Simulation summary

Within WC, a neutral O vacancy (next to 6 Mg) in Mg3ZnO4 in R-3m (32-atom cell, from the pure elements) (remark: doubtful: it includes the strain energy of another functional's geometry) is found to have a formation energy of 6.88 eV. Within DFT-PBE, a neutral Sc monovacancy in InScS3 in P63/mmc, No. 194 (30 atoms per supercell, pure elements as reference) (remark: doubtful) is found to have a formation energy of 7.41 eV. A neutral Se monovacancy (site 2 of 3) in NbWSe3Te in P3m1, No. 156 (24 atoms per supercell, pure elements as reference) was studied in DFT-r2SCAN (remark: doubtful: it includes the strain energy of another functional's geometry), where its formation energy equals 2.43 eV. Within DFT-PBEsol, a neutral O interstitial in CdZn2S2Se in P3m1 (24-atom cell, from the pure elements) is found to have a formation energy of -0.29 eV. A neutral Zr vacancy in C15 ZrV2 in Fd-3m (24-atom cell, Zr-rich) was studied in DFT-PBE (remark: doubtful: it includes the strain energy of another functional's geometry), where its formation energy equals 3.55 eV. A neutral Cs monovacancy (site 2 of 2) in Cs2Mg2Br3I3 in P-6m2, No. 187 (30 atoms per supercell, pure elements as reference) was studied in PW91 (remark: doubtful: it includes the strain energy of another functional's geometry), where its formation energy equals 4.08 eV. A neutral S monovacancy in TlBiS2 in R-3m, No. 166 (28 atoms per supercell, pure elements as reference) was studied in DFT (LDA) (remark: doubtful), where its formation energy equals 1.86 eV. Within DFT (LDA), a neutral Ga monovacancy in NiGa2S4 in C2/m, No. 12 (28 atoms per supercell, pure elements as reference) (remark: doubtful: it includes the strain energy of another functional's geometry) is found to have a formation energy of 2.34 eV. A neutral N interstitial in willemite-II Si3N4 in I-43d (28-atom cell, Si-rich) was studied in PET-OMat-S (machine-learned potential), where its formation energy equals 6.57 eV. Neutral interstitial H in Rb2MnS2 in Ibam, No. 72 (30 atoms per supercell, pure elements as reference) was studied in r2SCAN+rVV10 (remark: not the ground state; doubtful: it includes the strain energy of another functional's geometry), where its formation energy equals 1.05 eV. Within DFT-r2SCAN, a neutral Se-on-As antisite defect (6-fold site) in a sheet of As2Se3 (30-site supercell, μ_Se at the Se-rich limit) (remark: doubtful: it includes the strain energy of another functional's geometry) is found to have a formation energy of 1.42 eV. Within DFT (LDA), a neutral O self-interstitial in Ba2HfNbO6 in P4/mmm, No. 123 (30 atoms per supercell, pure elements as reference) (remark: doubtful: it includes the strain energy of another functional's geometry) is found to have a formation energy of -2.15 eV. Within DFT-PBE, a neutral O monovacancy (next to 3 Sn) in ordered Sn0.75Si0.25O2 in Cmmm, No. 65 (24 atoms per supercell, pure elements as reference) is found to have a formation energy of 3.90 eV. Within PET-OMAD-S (machine-learned potential), a neutral Ag vacancy in Ti2Ag in I4/mmm (27-atom cell, Ag-rich) is found to have a formation energy of 1.45 eV. Within r2SCAN+D4, neutral interstitial H in In2GaAlN4 in Pm, No. 6 (32 atoms per supercell, pure elements as reference) (remark: doubtful: it includes the strain energy of another functional's geometry) is found to have a formation energy of 1.53 eV. A neutral C self-interstitial in Nb2CSn MAX phase (32 atoms per supercell, pure elements as reference) was studied in r2SCAN+rVV10 (remark: doubtful: it includes the strain energy of another functional's geometry), where its formation energy equals 3.27 eV. A neutral S-on-Sn antisite defect in a sheet of SnS2 (36-site supercell, μ_Sn at the Sn-rich limit) was studied in AM05, where its formation energy equals 3.15 eV. Within rev-vdW-DF2, a neutral S-on-Se antisite defect (next to 1 Hf and 2 Pt) in HfPtS2Se2 in Pm, No. 6 (24 atoms per supercell, pure elements as reference) is found to have a formation energy of -0.33 eV. Within PBE+D3(BJ), a neutral Te self-interstitial in ZrTe2 in P-3m1, No. 164 (27-site supercell, μ_Te at the Te-rich limit) is found to have a formation energy of 2.73 eV. A neutral Sn monovacancy in SnPt2Se6 in P-3m1, No. 164 (36 atoms per supercell, pure elements as reference) was studied in r2SCAN+D3(BJ), where its formation energy equals 4.37 eV. A neutral Ta monovacancy in TiTaSi4 in F222, No. 22 (48 atoms per supercell, pure elements as reference) was studied in DFT-r2SCAN, where its formation energy equals 3.70 eV. Within LAK, a neutral Mg monovacancy in byströmite (MgSb2O6) (36 atoms per supercell, pure elements as reference) (remark: doubtful: it includes the strain energy of another functional's geometry) is found to have a formation energy of 10.77 eV. Within SevenNet-l3i5 (machine-learned potential), a neutral S-on-Mo antisite defect in TaMoS4 in P-6m2, No. 187 (24 atoms per supercell, pure elements as reference) (remark: doubtful: it includes the strain energy of another functional's geometry) is found to have a formation energy of 5.75 eV. A neutral Si vacancy (site 2 of 4) in PbGeSi4 in P3m1 (24-atom cell, from the pure elements) was studied in DFT (LDA) (remark: doubtful: it includes the strain energy of another functional's geometry), where its formation energy equals 0.42 eV. Within r2SCAN+rVV10, a neutral Se interstitial in rock-salt PbSe in Fm-3m (32-atom cell, Pb-rich) (remark: doubtful: it includes the strain energy of another functional's geometry) is found to have a formation energy of 3.20 eV. Within PBE+D3, a neutral Cl monovacancy (3-fold site) in BaCl2 in Pnma, No. 62 (24-site supercell, μ_Cl at the Cl-rich limit) (remark: doubtful: it includes the strain energy of another functional's geometry) is found to have a formation energy of 5.83 eV. A neutral Si vacancy in Ge3Si in P63mc (32-atom cell, Ge-rich) was studied in PET-OMat-S (machine-learned potential), where its formation energy equals 2.33 eV. Within PW91, a neutral Zr vacancy in ZrTiNbN3 in Imm2 (30-atom cell, from the pure elements) (remark: doubtful: it includes the strain energy of another functional's geometry) is found to have a formation energy of 2.10 eV. Within DFT-PBEsol, a neutral O monovacancy (site 3 of 3) in ordered Hf0.25Ti0.75O2 in C2/m, No. 12 (36 atoms per supercell, pure elements as reference) is found to have a formation energy of 4.88 eV. Within DFT-PBE, a neutral P-on-Ga antisite defect (site 3 of 3) in AlGa3B2P6 in Pm, No. 6 (24 atoms per supercell, pure elements as reference) is found to have a formation energy of 2.02 eV. Within DFT-PBEsol, a neutral As monovacancy (site 1 of 3) in ordered InP0.4As0.6 in Cm, No. 8 (30 atoms per supercell, pure elements as reference) (remark: doubtful) is found to have a formation energy of 2.18 eV. Neutral interstitial Li in ordered GaP0.5Sb0.5 in R3m, No. 160 (32 atoms per supercell, pure elements as reference) was studied in PET-OMAD-S (machine-learned potential), where its formation energy equals -0.41 eV.